- MnNiCu₂ (space group I4/mmm), keeping the MnPtCu₂ lattice: r2SCAN magnetization M 1.13 μB per atom
- Co₂PdPt₅ (space group I4/mmm), +2.4% [001] uniaxial strain: PBEsol+SOC magnetization M 0.71 μB per atom